Computed values

* Cd3Ga2GeO8 [Cm]: MACE-MPA-0 (machine-learned potential) highest zone-centre vibration of the computed cell 686.0 cm⁻¹
* LiSbTi2O6 [R3]: MACE-MPA-0 (machine-learned potential) highest zone-centre vibration of the computed cell 763.2 cm⁻¹
* Ba2Sr2MoRuO8 [Amm2]: PET-OMat-S (machine-learned potential) highest zone-centre vibration of the computed cell 659.9 cm⁻¹, energy of mixing from BaSrRuO4 and BaSrMoO4 in the I4mm structure -7.345 meV/atom
* Zr2PbSiO8 [I-4m2]: SevenNet-l3i5 (machine-learned potential) highest zone-centre vibration of the computed cell 871.2 cm⁻¹
* pyrochlore Lu2Zr2O7 [Fd-3m]: PBEsol highest zone-centre vibration of the computed cell 774.5 cm⁻¹
* Ba3SrSn4O12 [P-42m]: MACE-MPA-0 (machine-learned potential) highest zone-centre vibration of the computed cell 694.4 cm⁻¹
* zinc cadmium telluride Zn3CdTe4 [P-43m]: LDA highest zone-centre vibration of the computed cell 184.6 cm⁻¹, energy of mixing from CdTe and ZnTe in the F-43m structure 10.03 meV/atom
* zinc telluride ZnTe: Stillinger-Weber (force field) highest zone-centre vibration of the computed cell 279.5 cm⁻¹